Simulation summary

According to rVV10, ZrO2 (space group P42/nmc) (+3% biaxial strain in the (001) plane) has a strain energy per atom of 32.35 meV atom⁻¹ and an average in-plane normal stress (+ tensile, − compressive) of 14.27 GPa.
According to MEAM (force field), wurtzite CSi (-1.6% equibiaxial strain in (11-20)) has a strain energy per atom of 8.803 meV atom⁻¹ and an average in-plane normal stress (+ tensile, − compressive) of -8.641 GPa.
At the CHGNet 0.3.0+D3(BJ) (machine-learned potential) level, zinc-blende AsGa (space group F-43m) (+3% equibiaxial strain in (001)) shows a strain energy per atom of 2.712 meV atom⁻¹ and an average in-plane normal stress (+ tensile, − compressive) of 0.471 GPa.
According to SevenNet-l3i5+D3(BJ) (machine-learned potential), cubic InP (space group F-43m) (-1.2% strain applied along the [111] axis) has a strain energy per atom of 1.169 meV atom⁻¹ and a uniaxial normal stress (compression negative) of -1.198 GPa.